near-interface B_Si in SiO2/4H-SiC (polar faces), 1.5 Å into the amorphous SiO2 from interface 2, the C face, (000-1), of 4H-SiC against SiO2, at a site bonded to 1 C + 3 O | TASK (remark: one site in one model; the same calculation in HSE06 missed its lab check) | effective correlation energy U (negative for negative-U behavior), charge state 0: 1.48 eV